{"compound": "InGaAl4Sb6", "space_group": "P3m1", "method": "DFT (r2SCAN)", "remark": "doubtful", "κL along the c axis at 300 K [W/m-K]": 10.83}
{"compound": "tetragonal ZrOTe", "space_group": "No. 129", "method": "DFT (r2SCAN)", "remark": "doubtful", "κL along the c axis at 300 K [W/m-K]": 1.343}
{"compound": "trigonal In3AlAs2Sb2", "space_group": "No. 156", "method": "DFT (r2SCAN)", "remark": "doubtful", "κL along the c axis at 300 K [W/m-K]": 6.763}
{"compound": "Y2CN2O2", "space_group": "P-3m1", "method": "DFT (PBEsol)", "remark": "doubtful: two programs disagree under PBEsol", "κL along the c axis at 300 K [W/m-K]": 6.807}